First-principles data

We ran G0W0@ωB97X-D3(BJ)//ωB97X-D3(BJ) on gaseous SiMe2F (name: fluorodimethylsilicon) (remark: not checked against measurements) and found that its binding energy of occupied level 13 (counted from the highest, with levels of like energy grouped) is 15.7 eV, its binding energy of occupied level 14 (counted from the highest, with levels of like energy grouped) is 17.8 eV, its binding energy of occupied level 15 (counted from the highest, with levels of like energy grouped) is 22.6 eV, its binding energy of occupied level 16 (counted from the highest, with levels of like energy grouped) is 23.2 eV and its binding energy of occupied level 17 (counted from the highest, with levels of like energy grouped) is 36.6 eV.
When an O atom (bonded to 4 Al at 1.87 to 2.20 Å; 4.7 Å from the defect's centre; 4.0 Å into the amorphous Al2O3 from the interface at the C face (000-1) of 4H-SiC) at an O vacancy (charge +2; 1.8 Å into the amorphous Al2O3 from the interface at the C face (000-1) of 4H-SiC) in a stack of 4H-SiC(0001) with an overlayer of Al2O3 is calculated with r²SCAN ΔSCF on HSE06 geometries (remark: atoms' shifts narrowly missed their lab check; one small model of the interface; includes a wider rearrangement of the stack; atoms move off their sites), the core-level O 1s binding-energy shift (relative to the same atom without the defect) is 1.80 eV.
When the reaction H(g) + NH2* → NH* + H2(g) (abstraction by a radical) at a surface C atom on otherwise H-covered diamond(001)-2×1 (H* on an C next to the site, 1.01 nm² cell) is calculated with r²SCAN+rVV10 (remark: this method missed its lab check on barriers), the activation barrier (from the adsorbed state) is 0.17 eV, the transition-state energy (relative to the separated reactants) is 0.07 eV, the reverse barrier (from the adsorbed products) is 0.51 eV and the overall barrier (largest rise from any state to a later one, desorption included) is 0.17 eV.
We ran ωB97X-D3(BJ) on an intermediate of the gas-phase oxidative addition Rh(MeCp) + SiHCl3 → RhH(SiCl3)(MeCp) (triplet, with both the old and the new bonds) and found that its entropy at 298 K and 1 bar relative to the separated reactants is -172.3 J/(mol K), its total Hirshfeld charge on the first reactant's atoms is 0.25 e and its net spin population on the first reactant's atoms is 1.85.
When a Zn atom (bonded to 5 O at 1.99 to 2.47 Å) in amorphous Ga-Zn-O with Ga:Zn = 1:1 (defect-free, melt-quenched sample 7) is calculated with HSE06 on r²SCAN geometries (remark: such values missed their lab check; a learned potential made the glass), the quadrupole coupling C_Q of ⁶⁷Zn is -21.3 MHz.
We ran r²SCAN on a silver atom occupying an yttrium lattice site (Ag_{Y}) in YAG (Al5O12Y3) (space group No. 230) (remark: this charge state isn't settled) and found that its distance from the Ag atom to its nearest neighbour, O (charge +1) is 2.28 Å and its displacement of the Ag atom from the lattice site (charge +1) is 0.09 Å.
When adsorbed Hf(HCl)(NH)Cl3 on Hf/N-terminated HfN(100) is calculated with RPBE//rev-vdW-DF2 (remark: the same calculation in rev-vdW-DF2 missed its lab check; some starts fell apart, so it may be short-lived), the formation energy (against Hf(s), HCl(g), NH3(g) and H2(g)) is -7.43 eV.
When a Ga atom (bonded to 4 O at 1.79 to 1.88 Å) in amorphous mixed oxide of indium, gallium and zinc in the atomic proportions 1:3:6 (defect-free, melt-quenched sample 7) is calculated with r²SCAN (remark: such values missed their lab check; a learned potential made the glass), the quadrupole coupling C_Q of ⁷¹Ga is -16.6 MHz and the field-gradient asymmetry η is 0.58.
We ran HSE06 on substitutional F on the O site in amorphous In-Zn-O (In:Zn = 1:1) (O site whose first coordination shell was Zn at 1.93, 1.95 and 2.18 Å plus In at 2.05 Å) (remark: a learned potential made the glass; not checked against measurements; one site in one model) and found that its Fermi level, counted upwards from the conduction band minimum, at which the ion takes two electrons and parts into a neutral O vacancy and a distant ion (charge +1) is 0.49 eV.
We ran HSE06 ΔSCF on r²SCAN+rVV10 geometries on an N atom (bonded to 2 C and Zr, and to Si of the surface; one of 2 alike) of intact adsorbed ZrCp(NMe2)3 on dried non-crystalline SiO2 with strained, surface-exposed Si and free OH at an areal density of 1.4 nm⁻² (adsorbed at a surface density of 0.69 × 10¹⁴ per cm²) (remark: its lab check passed, but had no case like this; one small patch, and a learned potential made the glass; the surface is metastable, as it has a lower form; partly dissociated, with a bond stretched by over 18%; at best metastable, as a reacted form is lower) and found that its core-level N 1s binding energy (from the vacuum level of the adsorbate-free surface, calibrated to one measured line) is 405.11 eV.
We ran PBEsol on r²SCAN+rVV10 geometries on a wurtzite-type Ga0.67Sc0.33N(0001) capacitor with N-terminated HfN(111) electrodes at zero bias (8 cation layers thick, ordered alloy with minority cations in zigzag chains, rock-salt HfN strained to match the film, abrupt interfaces, single domain) (remark: not checked against measurements; an electrode reconstructed) and found that its out-of-plane electric field in the film (negative if it opposes the polarization) is -7.9 MV/cm.
We ran DD-PBE0 on HSE06 geometries on an iron atom occupying a hafnium lattice site (Fe_{Hf}) in hafnon (HfO4Si) (charge -2, spin 2, about D2d symmetry, nucleus: O with 1 Si at 1.60 Å, 1 Hf at 2.15 Å and 1 Fe at 2.16 Å, 2.16 Å from the atom with the most spin, mean of 4 alike) and found that its isotropic ¹⁷O hyperfine coupling a is -10.8 MHz, its axial ¹⁷O hyperfine coupling b (A∥ = a + 2b) is -1.48 MHz and its net spin on the atom (in its Voronoi cell) is 0.024 electrons.
When the gas-phase oxidative addition Rh(C2H4)(acac) + GeH4 → RhH(C2H4)(GeH3)(acac) (acac: acetylacetonate) is calculated with ωB97X-D3(BJ) (remark: the bond is only partly broken in the product), the Ge-H distance (broken bond, in the product) is 1.90 Å, the Ge-H Mayer bond order (broken bond, in the product) is 0.30, the Rh-Ge distance (new bond in the product) is 2.38 Å, the Rh-Ge Mayer bond order (new bond in the product) is 0.79, the Rh-H distance (new bond in the product) is 1.57 Å and the Rh-H Mayer bond order (new bond in the product) is 0.67.
When the reaction Al(N(CH3)2)2* → Al(N(CH3)2)* + N(CH3)2* on Al-terminated Ni2Al3(10-11) is calculated with harmonic transition-state theory on r²SCAN+rVV10//rev-vdW-DF2 (remark: the same calculation in rev-vdW-DF2 missed its lab check on barriers), the log10 of the forward rate constant in s⁻¹ (200 °C) is 5.1, the log10 of the forward rate constant in s⁻¹ (300 °C) is 6.7, the log10 of the forward rate constant in s⁻¹ (400 °C) is 7.8 and the log10 of the backward rate constant in s⁻¹ (300 °C, per site at unit coverages) is 5.4.
When the P knock-on in GaP (space group No. 216) (one simulation of a primary knock-on atom with 4 bonds to gallium, 0 K cell of 144 atoms, launched with 14.3 eV roughly 3° off [-1-1-1] and 3° from head-on toward a bonded neighbor, launch line passing 0.1 Å from the gallium atom 2.4 Å ahead) is calculated with r²SCAN molecular dynamics (remark: the pseudopotentials are a few % off in the closest collision), the kinetic energy of the struck atom (at 433.7 fs) is 0.00 eV and the kinetic energy of the struck atom (at 651.13 fs) is 0.02 eV.
When a Si atom (bonded to 3 Si at 2.35 to 2.46 Å; 2.4 Å from the defect's centre; 2.5 Å into the Si from the interface) at a Si vacancy with added 2 H (charge 0; 3.4 Å into the Si from the interface) in a stack of SiO2-covered Si(001) (model #3) is calculated with PBEsol ΔSCF on HSE06 geometries (remark: atoms' shifts narrowly missed their lab check; one small model of the interface; the frozen core made Si's shifts 12% too large in test molecules), the core-level Si 2p binding-energy shift (relative to the mean line inside the Si without the defect) is -0.07 eV, the initial-state part of the Si 2p shift (relative to the mean line inside the Si without the defect) is 0.24 eV and the final-state (screening) part of the Si 2p shift (relative to the mean line inside the Si without the defect) is -0.31 eV.
When an O atom (bonded to 1 In, 1 Ga and 1 Zn at 1.81 to 2.17 Å) in amorphous mixed oxide of indium, gallium and zinc in the atomic proportions 1:4:1 (defect-free, melt-quenched sample 5) is calculated with HSE06 on r²SCAN geometries (remark: such values missed their lab check; a learned potential made the glass), the quadrupole coupling C_Q of ¹⁷O is -3.90 MHz.
When substitutional F on the O site in amorphous Ga-Zn-O (Ga:Zn = 1:5) (fourfold O site in the pristine host, with Ga at 1.87 Å and Zn at 2.02, 2.03 and 2.12 Å) is calculated with HSE06 (remark: a learned potential made the glass; not checked against measurements; one site in one model; one of its charges may have a lower form; the ion has left its site, so it's more like an interstitial near a neutral vacancy; includes a lasting rearrangement of the glass), the transition level below conduction band (+1/-1) is -0.64 eV.
When the aqueous cleavage of the Si-N bond of Si(OH)3-NH2 (a cluster model of silicon nitride) by HF2⁻ (1 further explicit water, etchant at 1 mol/L, an alternative to the lowest path found, associative path) is calculated with ωB97M-V/SMD//B3LYP-D4 (remark: this method missed its lab check; with so few waters the barrier may be far off; ωB97M-V's Si-N barriers are far below those from measured etch rates), the Gibbs energy barrier at 25 °C (largest rise from the reactants or any minimum reached first) is 49.4 kJ/mol.
When interstitial helium diffusion in Ta (space group No. 229) (rate-limiting transition state for 3D diffusion, He adjacent to 3 Ta) is calculated with r²SCAN, the vibrational energy ħω of He in the fixed host (lower of two modes across the path) is 80 meV and the vibrational energy ħω of He in the fixed host (higher of two modes across the path) is 80 meV.
We ran r²SCAN on an O atom (bonded to 2 Ga and 1 Zn at 1.79 to 2.01 Å) in amorphous Ga-Zn oxide (Ga:Zn = 5:1) (defect-free, quenched sample 3) (remark: such values missed their lab check; a learned potential made the glass; the sign means little, as η is near 1) and found that its quadrupole coupling C_Q of ¹⁷O is 4.03 MHz and its field-gradient asymmetry η is 0.93.
When the fluorine-tungsten pair (F_{i}–W_{In}) in GaInO4Zn (space group No. 10) (Ga and Zn ordered in rows, charge +1, spin 1/2, on the In site with 6 O at a mean 2.19 Å, about Cs symmetry, nucleus: Ga with 5 O at 1.86 to 2.09 Å, 3.64 Å from the atom with the most spin) is calculated with HSE06 (remark: sensitive to the k-mesh), the quadrupole coupling eQVzz/h of ⁶⁹Ga is 23.2 MHz, the field-gradient asymmetry η is 0.01, the net spin on the atom (in its Voronoi cell) is 0.001 electrons, the net s spin on the atom (in its PAW sphere) is 0.001 electrons and the net p spin on the atom (in its PAW sphere) is 0.001 electrons.
We ran LAK on r²SCAN geometries on a Zn atom (bonded to 4 O; 3.99 Å from the defect) at an O vacancy holding one H (charge -1; as H on metal; the missing O was bonded to 1 In and 3 Zn; nearest metals In at 1.5 Å, Zn at 1.8 Å, Zn at 1.9 Å, Zn at 2.2 Å and In at 3.3 Å) in amorphous In-Zn-O with In:Zn = 1:3 (remark: such values missed their lab check; a learned potential made the glass; it may ionize in a larger cell; metals trap two of the electrons, and in HSE06 such forms are almost never as stable as charge +1) and found that its quadrupole coupling C_Q of ⁶⁷Zn is 19.6 MHz.
We ran r²SCAN on (01-12) cleavage with Sc replacing Al atoms at the fracture plane in Al2O3 (space group No. 167) (corundum-type structure, 2.05 Sc per nm² or 1 per 2 primitive cells of the plane, neutral cell, cut between atomic planes 1.35 Å apart, with O outermost on both sides, with Sc on the relaxed surface after cleaving) (remark: may depend on the slab's thickness; on a k-mesh that may miss the band edges) and found that its calculated band gap of the slab (with its surface states) is 4.29 eV.
We ran r²SCAN ΔSCF on r²SCAN+rVV10 geometries on a Cl atom (bonded to Hf of the surface; accepting an H bond from O) of reacted SiMeCl3 (split into CH3Cl2Si (on Hf and O) and Cl (on Hf)) on hydroxylated (-111) face of monoclinic-phase HfO2 bearing 2.3 terminal and 2.3 bridging OH groups per square nanometer (adsorbed at a surface density of 0.76 × 10¹⁴ per cm²) (remark: its lab check passed, but had no case like this; other products may be lower) and found that its core-level Cl 2p3/2 binding energy (from the vacuum level of the adsorbate-free surface, calibrated to one measured line) is 202.88 eV.
When Ru(C5H5)2 adsorbed on the clean Ru(0001) surface (intact molecule, surface coverage 0.99 nm^-2) is calculated with RPA@PBEsol//r²SCAN+rVV10 (remark: not checked against measurements; partly dissociated, with a bond stretched by over 18%), the adsorption energy (negative if bound) is -2.21 eV.
We ran LAK on r²SCAN geometries on an O atom (bonded to 2 In and 1 Ga; 2.78 Å from the defect) at an O vacancy holding one H (charge -1; as H on metal; the missing O was bonded to 1 In and 2 Ga; nearest metals Ga at 1.8 Å, Ga at 2.0 Å, In at 2.4 Å, Ga at 2.8 Å and In at 3.1 Å) in amorphous In-Ga-O with In:Ga = 2:1 (remark: such values missed their lab check; a learned potential made the glass; it may ionize in a larger cell; metals trap two of the electrons, and in HSE06 such forms are almost never as stable as charge +1) and found that its quadrupole coupling C_Q of ¹⁷O is 5.00 MHz.
We ran r²SCAN+rVV10 with HSE06 band edges on an indium atom occupying a zinc lattice site (In_{Zn}) in MgSe2Zn (space group No. 115) (ordered alloy, at the chemical-potential limit that minimizes the defect formation energy, μ_In = 0 eV and μ_Zn = -0.35 eV referenced to the elements) (remark: not checked against measurements) and found that its formation energy with Fermi level at valence band top (charge +1) is -1.57 eV, its formation energy with Fermi level at valence band top (charge -1) is 4.10 eV and its formation energy with Fermi level in mid gap is -0.09 eV.
When the vacancy-germanium pair (V_{La}–Ge_{La}) in hexagonal La2O3 (charge -1, spin 1/2, about C1 symmetry, nucleus: La with 7 O at 2.35 to 2.69 Å, 2.69 Å from the atom with the most spin) is calculated with HSE06 (remark: this charge is never the stable one), the net spin on the atom (in its Voronoi cell) is -0.005 electrons, the net p spin on the atom (in its PAW sphere) is -0.001 electrons, the net d spin on the atom (in its PAW sphere) is -0.002 electrons and the net f spin on the atom (in its PAW sphere) is -0.001 electrons.
When a single Ga adatom on the adsorbate-free Ti-terminated TiN(111) face is calculated with rev-vdW-DF2 (remark: the program warned about an electronic state), the distance to the nearest Ti atom (at its lowest site) is 2.62 Å, the height above the clean surface's outermost atom (at its lowest site) is 1.97 Å, the Bader charge (at its lowest site) is -0.65 e and the magnitude of its Hirshfeld spin moment (at its lowest site) is 0.00 μB.
We ran ωB97M-V/SMD//B3LYP-D4 on the aqueous cleavage of the Zr-N bond of ZrF3-NH2 (a cluster model of the oxidised surface of a nitride of Zr) by acid hydrolysis with H3O⁺ (3 further explicit waters, etchant at 1 mol/L, hydrolysis) (remark: this method missed its lab check; includes the metal's uptake of water; the metal may hold too few waters) and found that its Gibbs energy of the reactant complex relative to the separated reactants (25 °C) is -158.0 kJ/mol, its Gibbs energy of the transition state relative to the separated reactants (Zr-N breaks and H transfer, 25 °C) is -115.5 kJ/mol and its Gibbs energy of the product complex relative to the separated reactants (25 °C) is -171.0 kJ/mol.
When TiO2 (space group P42/mnm) (rutile-type structure, in tension along [100], other stresses relaxed) is calculated with RPBE (remark: the same calculation in r2SCAN missed its lab check; in r2SCAN an instability sets in before the peak), the ideal tensile strength (first peak of the true stress) is 24.4 GPa.